Computed values

crystal & space group & system & functional & calculated band gap [eV] \\
\hline
ZrHf2SSe5 & P3m1 & at 0.5 gigapascals & rSCAN & 0.68 \\
Pb2TeI2 & R-3m & - & LDA & 1.24 \\
Cu4TiTe4 & I-42m & - & B3PW91 & 2.08 \\
As4Se2S & R-3m & at 1.5 gigapascals & LDA & 0.00 \\